Calculations on the gas-phase reaction Si(OCH3)3(CH2CH2CH3) + SiH3NHSiH3 → Si(OCH3)2(N(SiH3)2)(CH2CH2CH3) + CH3OH (second reactant: a molecular model of an imide bridge; surface modeled: silicon nitride) with PW6B95-D3(BJ)//ωB97X-D3(BJ) (remark: not checked against measurements) yield an enthalpy change from reactants to products at 298 K of 20.2 kJ/mol.
With ωB97M-V//PBE0-D3(BJ), we obtain for the gas-phase reaction Mg(iPr)2 → MgH(iPr) + propene (remark: not checked against measurements) a reaction enthalpy change, ΔH_rxn (298 K) of 70.0 kJ/mol, a Gibbs free energy of reaction at 298 K and 1 bar of 23 kJ/mol, a Gibbs free energy of reaction at 500 K and 1 bar of -11 kJ/mol and a Gibbs free energy of reaction at 700 K and 1 bar of -46 kJ/mol.
Calculations on the gas-phase reaction CH3CHNH → CH2CHNH + H with rev-vdW-DF2//PBE0-D3(BJ) (remark: not checked against measurements) yield a molar enthalpy of reaction at 298 K of 376.5 kJ/mol.
Calculations on the gas-phase reaction SiI3CH2CHCH2 → CH2CHCH2I + SiI2 with CCSD(T)//PBE0-D3(BJ) (remark: not checked against measurements) yield a molar enthalpy of reaction at 298 K of 261.5 kJ/mol.